DFT results

## CaAgAl3 (I4mm)
r2SCAN meta-GGA results
mean Bader charge (Ca): 1.39 e
mean Bader charge (Ag): -2.00 e
mean Bader charge (Al): 0.20 e

## S4Br2O15 (P1)
r²SCAN+rVV10 shifted to the HSE06 gap results
refractive index at long wavelengths: 1.85
electronic permittivity: 3.42
refractive index at 589 nm: 1.90
birefringence at long wavelengths: 0.351
birefringence at 589 nm: 0.406
Abbe number: 23

## Ru2AuAl3 (Cmmm), 99Ru Mössbauer spectrum
r2SCAN meta-GGA results
isomer shift against Ru metal (Ru): -0.53 mm/s
quadrupole coupling (Ru): 0.04 mm/s
field gradient Vzz (Ru): 0.51 ×10²¹ V/m²
field gradient's asymmetry (Ru): 0.56

## ScCu5Ga2 (P4/mmm)
r2SCAN meta-GGA results
formation energy: -0.2 eV per atom

## Ni2Pt (C2/m)
r2SCAN meta-GGA results
resistivity times mean free path along worst axis: 7.35 ×10⁻¹⁶ Ω m²
spin polarisation of current: 30 %

## Cu3GeS4 (I-42m)
r2SCAN meta-GGA results
states at the Fermi level: 0.59 per eV per atom

## GdBiO3 (R-3)
r2SCAN meta-GGA results
electron effective mass: 0.75 electron masses

## TiPd8Zn2 (Immm)
r2SCAN meta-GGA results
states at the Fermi level per eV per atom of its element (Ti 3d): 0.72
states at the Fermi level per eV per atom of its element (Pd 4d): 0.23
states at the Fermi level per eV per atom of its element (Zn 3d): 0.009